DFT results

Mg4InPTe4 (Imm2) by derived from a search for surface states (r2SCAN) → share of the crystal's semilocal gap that the face keeps 100 %
BaF2HLaO (No. 11) by r2SCAN+rVV10 → volume 16.3 Å³/atom
CaAl2SiO6 (P21/c) by r2SCAN → shear modulus 84 GPa, Young's modulus 211 GPa
GaMgRh2(111) surface (No. 225) by r2SCAN → surface energy 2.18 J/m2
Ba2GeSe3 (No. 144) by r2SCAN → density 4.73 g/cm³, energy above competing phases 126 meV/atom, cohesive energy 4.19 eV/atom
Br2GeH2Si3 (No. 6) by r2SCAN+rVV10 → bulk modulus 26 GPa
Li2PdSn (No. 216) by r2SCAN+rVV10 → volume 15.7 Å³/atom
Zn4(O2)(SeO4)3 (I-4), (112) surface by r2SCAN (remark: perhaps lowered by a distortion) → surface energy 0.45 J/m2